DFT results

We ran LAK on PdFe4Hf (F-43m) (remark: doubtful: it includes the strain energy of another functional's geometry) and found that its formation energy is -0.1 eV per atom. We ran PET-MAD-S 1.6 (machine-learned potential) on Sn2MgAs2 (R-3m) and found that its V/N is 24 Å³/atom. We ran r2SCAN on HgPbS2 (P3m1) and found that its elastic modulus C33 is 77.74 GPa, its elastic modulus C44 is 8.82 GPa, its Hill-averaged Poisson ratio is 0.370, its polycrystalline longitudinal sound velocity is 3.045 km s⁻¹, its isotropic aggregate VS is 1.382 km s⁻¹ and its θD from the mean sound velocity is 154.8 K. When Ba3SrGe2O6 (P-3m1) is calculated with rMS-RPBEl, the mh* (harmonic average over directions) is 1.047 m0. We ran r2SCAN on Na2HgSiSSe3 (Cm) and found that its conduction-band effective mass is 0.20 m0. When Ni2Pd (P-3m1) (-0.75% biaxial strain parallel to (0001)) is calculated with rMS-RPBEl, the D(E) averaged from about 0.2 eV below to about 0.2 eV above EF is 1.207 states/eV per atom, the Fermi-surface average of vF is 3.143 10⁵ m/s, the spin polarization P close to the Fermi level is -71.24 % and the largest single-site spin moment (m_max) is 0.827 μB. We ran HSE06 on IrSb2 (Fm-3m) and found that its D(E) averaged from about 0.2 eV below to about 0.2 eV above EF is 0.397 states/eV per atom and its Fermi-surface average of vF is 8.109 10⁵ m/s. We ran r2SCAN on SnAg2MgTe4 (Ama2) and found that its formation energy is -0.4 eV per atom. We ran vdW-DF2 on AgCu2 (I4/mmm) (remark: doubtful: it includes the strain energy of another functional's geometry) and found that its formation energy is 0.2 eV per atom. When Ga4V8BC3 (R3m) (-1.6% biaxial strain parallel to (0001)) is calculated with r2SCAN, the relative change in the (0001) interplanar spacing is 1.052 %. We ran PBEsol+U on InMn2CuTe4 (I-42m) and found that its largest single-site spin moment (m_max) is 4.515 μB. When TaRuGe (P-6m2) is calculated with LDA, the formation energy is -0.4 eV per atom. We ran HSE06 on GaAlNp (P6/mmm) (+3.6% biaxial strain parallel to (0001)) and found that its magnetization M is 1.4 μB/atom. We ran r2SCAN-L on TaTi3C2Ge2 (Pmm2) (+1.6% uniaxial strain along [001]) (remark: doubtful: the average over energy may be far from the value at the Fermi level itself, and can even change the other way) and found that its D(E) averaged from about 0.2 eV below to about 0.2 eV above EF is 0.559 states/eV per atom. We ran HSE06 on Hf2La2O5Se2 (I4/mmm) and found that its onset of the high-absorption region (α ≥ 10/μm) is 4.322 eV, its reflectivity at 589 nm is 16.11 %, its 589 nm refractive index is 2.341, its extinction coefficient κ (λ = 589 nm) is 0.000, its 193 nm refractive index is 2.840 and its extinction coefficient κ (λ = 193 nm) is 1.197. We ran WC on ZnAg2AsSeS3 (Cm) (Cm-ordered, unlike-pair fraction 67%) and found that its D(E) averaged from about 0.4 eV below to about 0.4 eV above EF is 0.309 states/eV per atom.